host Hf-O bond close to the interface of an amorphous HfO2 film on amorphous InGa3Zn2O8, 3.0 Å into the amorphous HfO2 from interface 1, total charge 0, reaction: Hf-O + H2O → Hf-OH + H-O
functional: r²SCAN+rVV10
remark: one path at one site in one model; may include a change elsewhere in the stack; the reactants have a lower arrangement; the products have a lower arrangement; not checked against measurements
ΔE = E_final − E_initial: 0.30 eV

Ti2AlN (P63/mmc, no. 194), vacancy-mediated migration of Cu, on Al's site, paired with a vacancy of Al
functional: RPBE on r²SCAN geometries
remark: not checked against measurements; activation energies built on it missed their lab check
in-plane migration barrier, (001) plane: 0.73 eV
highest transition-state energy among the impurity hops, referenced to the ground-state impurity–vacancy complex: 0.63 eV

gas-phase dissociation AlMe2(NMe2)⁺ → AlMe(NMe2) + CH3⁺
functional: ωB97M-V//ωB97X-D3(BJ)
remark: not checked against measurements
ΔE_diss(0 K): 5.73 eV

adsorbed CCC on Ru(10-11)
functional: optB88-vdW//rev-vdW-DF2
remark: the same calculation in rev-vdW-DF2 missed its lab check
formation energy w.r.t. CH4(g) + H2(g): 3.96 eV

cyclo[CH(O)CH2CH2CHCHCH2CH2CH]* → cod* + O* on Ir(111), cod: 1,5-cyclooctadiene
functional: harmonic transition-state theory on r²SCAN+rVV10//rev-vdW-DF2
remark: the same calculation in rev-vdW-DF2 missed its lab check on barriers
log₁₀ of the forward rate constant kf (s⁻¹) at 200 °C: 1.5
log₁₀ of the forward rate constant kf (s⁻¹) at 300 °C: 3.6
log₁₀ of the forward rate constant kf (s⁻¹) at 400 °C: 5.1
log10 of the reverse rate constant in s⁻¹ at 300 °C, per site at unit coverages: 1.2

Al(N(CH3)2)F on the Al/Ni-terminated NiAl(110) surface
functional: r²SCAN+rVV10//rev-vdW-DF2
remark: the same calculation in rev-vdW-DF2 missed its lab check
E_form (ref. Al(s), CH4(g), NH3(g), HF(g), H2(g)): -1.49 eV

O vacancy near the amorphous Al2O3/amorphous SiO2 interface, 3.7 Å into the amorphous Al2O3 from interface 1, at a site bonded to 3 Al
functional: HSE06
remark: one site in one model; includes a wider rearrangement of the stack; not converged with the cell's size; a lower structure may be missing; this method missed its lab check; includes rebonding
mass-weighted atomic displacement on charge capture or emission, ΔQ (+2/0): 18.5 amu^½ Å

Si-I, B–vacancy pair (BSi–VSi), net spin 0 μB at charge +1 and 1 μB at charge 0
functional: HSE06
remark: from an extrapolated curve; such barriers missed their lab check, and real ones can be far lower
classical thermal barrier for electron capture from the 1D configuration-coordinate model, starting charge state +1: 1.09 eV

amorphous In-Ga-Zn oxide (In:Ga:Zn = 4:2:3), Zn atom (bonded to 4 O; 2.00 Å from the defect) at an O vacancy (charge +2; the missing O was bonded to 2 In, 1 Ga and 1 Zn; nearest metals Zn at 2.0 Å, In at 2.2 Å, Ga at 2.3 Å, In at 2.6 Å and Zn at 3.1 Å)
functional: HSE06 on r²SCAN geometries
remark: such values missed their lab check; a learned potential made the glass
⁶⁷Zn C_Q: 18.9 MHz

monoclinic ZrO2 (P21/c), interstitial H next to interstitial O, in its lowest form at each charge
functional: DD-r²SCAN
remark: the pair may not be bound; not checked against measurements
(-/3-) transition level above the valence band: 5.02 eV
∂(ε(-1/-3) − E_VBM)/∂P: 19 meV/GPa
pressure coefficient of EC − ε(-1/-3): -17 meV/GPa

wurtzite AlN co-doped with Mg (4.17% of cation sites) and Ge (4.17% of cation sites), stress-free, one quasi-random Al44Mg2Ge2N48 cell
functional: r2SCAN
remark: the same calculation in r2SCAN+rVV10 missed its lab check
electromechanical coupling factor kt²: 6.3 %

amorphous In-Ga-Zn-O (In:Ga:Zn = 3:1:2), O atom (neighbours Ga at 1.83 Å (which has 5 O), In at 2.08 Å (4 O), In at 2.18 Å (6 O); 3.08 Å from the defect) at an O vacancy (charge +1; the missing O was bonded to 4 In; nearest metals In at 1.9 Å, In at 2.2 Å, In at 2.3 Å, In at 2.4 Å and Ga at 3.4 Å)
functional: HSE06 on r²SCAN geometries
remark: not checked against measurements; a learned potential made the glass; it may ionize in a larger cell
Fermi contact coupling A_iso of ¹⁷O: -37.8 MHz
¹⁷O hyperfine principal value (smallest in magnitude): -24.8 MHz
¹⁷O HFC tensor principal value of intermediate magnitude: -25.1 MHz
¹⁷O HFC tensor principal value of greatest magnitude: -63.5 MHz

isolated As⁰–Te⁰ atom pair, lowest electronic state found, relative to the separate atoms
functional: scalar-relativistic PBE0
remark: not checked against measurements; the basis may hold a barely bound electron too tightly
interatomic potential at 0.4 Å: 4873.0 eV

a-InGaO (In:Ga = 1:1), Ga atom (bonded to 5 O at 1.86 to 2.04 Å), defect-free, quenched sample 4
functional: r2SCAN
remark: such values missed their lab check; a learned potential made the glass
⁷¹Ga C_Q: 6.6 MHz
EFG asymmetry parameter η: 0.84

ion-pair production in the gas phase (e + HfCl2(OH)2 → HfCl2(OH)⁺ + OH⁻ + e)
functional: ωB97M-V//ωB97X-D3(BJ)
remark: not checked against measurements
0 K thermochemical limit for the reaction: 11.38 eV

the reaction CCO* → C2* + O* on Mo(110) precovered with 10.7 O per nm², 1.12 nm² cell
functional: RPBE//rev-vdW-DF2
remark: the layer has a lower arrangement that the search missed; the barrier may be too high, as the path starts above the reactants' lowest state; the layer rearranges into a higher form than its reference, and a lower one may exist
Ea from the adsorbed reactant: 2.90 eV
difference in gas-referenced transition-state energy between the covered and clean surfaces (covered − clean): 2.25 eV

N-vacancy defect near the interface between Si2N2O and Si(001), 0.4 Å into the Si from interface 2, at a site bonded to 3 Si, Fermi level at the VBM of Si, against N2 molecules
functional: r2SCAN
remark: one site in one model; the carrier is trapped on other atoms nearby; not checked against measurements
formation energy of the +2 charge state: 2.18 eV

a-SiO2 functionalized with OH at 4.1 groups/nm², Si atom (in a molecule with no bond to the surface; bonded to N and 3 C; one of 2 alike) of intact adsorbed SiMe3(NHSiMe3), coverage 0.69 per nm²
functional: r²SCAN+rVV10
remark: one small patch, and a learned potential made the glass; the surface is metastable, as it has a lower form
d(Si–N): 1.77 Å
minimum bond distance r_min(Si–C): 1.86 Å
maximum Si–C bond length: 1.87 Å
height above the topmost non-hydrogen atom of the adsorbate-free surface: 0.7 Å

bare W(110) surface, reaction Zr(NMe2)4 → Zr(NMe2)3* + NMe2* (Zr(NMe2)4 = tetrakis(dimethylamido)zirconium) at a full inhibitor layer of bis(dimethylamino)dimethylsilane (bound by SiMe2(NMe2)2 → SiC4H12N* + C2H6N*; 1.3 per nm²), 1.48 nm² cell
functional: r²SCAN+rVV10
remark: not checked against measurements; the inhibitors move aside, over an unknown barrier
transition-state level, with the zero of energy at the separated reactants: 0.99 eV
activation energy from the adsorbed state: 1.78 eV
change in transition-state energy due to the inhibitor (inhibited − uninhibited, most favorable site on each): 4.70 eV

the gas-phase protolysis RhH(CO)4 + HCl → RhCl(CO)4 + H2
functional: PBE0-D3(BJ) on a saddle from the learned potential OrbMol-v2
remark: not checked against measurements; DFT didn't confirm this saddle
relative electronic energy ΔE of the singlet TS (separated reactants as zero): 139.0 kJ mol⁻¹

gaseous Ge(hmds), name: (bis(trimethylsilyl)amido)germanium
functional: ωB97X-D3(BJ)
d(Ge–N): 1.835 Å

monolayer GaS on a polar monolayer of α-In2Se3, 2×2 on √3×√3 cells, rotated by 30°, the polar layer strained to fit, the polar layer's dipole towards GaS, which lies on its fourfold side
functional: HSE06 on r²SCAN+rVV10 geometries
remark: not checked against measurements
valence band maximum relative to the vacuum above (at 0.53 of the way from Γ to K in the supercell's folded zone): -5.698 eV
layer-projected weight of the valence band maximum (VBM) on layer 1 from the bottom: 100 %
layer-projected weight of the valence band maximum (VBM) on layer 2 from the bottom: 0.00 %
CBM at Γ of the folded supercell Brillouin zone, referenced to the top vacuum level: -4.227 eV
wavefunction weight on layer 1 from the bottom at the conduction band edge Ec: 94 %
wavefunction weight on layer 2 from the bottom at the conduction band edge Ec: 6 %

orthorhombic PdSi, r2SCAN structure, axes b < a < c
functional: r²SCAN + Boltzmann transport with a constant mean free path
remark: this method missed its lab check; the bands' parts of the mean Hall coefficient nearly cancel, so unequal scattering could change even its sign
apparent Hall density at T = 295 K based on the magnitude of the average RH: 6.43 ×10²² cm⁻³
Hall mobility per nm of mean free path at 295 K: 0.705 cm²/(V s)

gas-phase dissociative electron attachment e⁻ + SeHPh → SePh + H⁻
functional: CCSD(T)//ωB97X-D3(BJ)
remark: not checked against measurements
0 K thermochemical limit for the reaction: 2.35 eV